First-principles data

Task: estimate the r2SCAN result for BaCa(O2)2 [P-1, #2].
Answer: highest polar LO phonon frequency 457 1/cm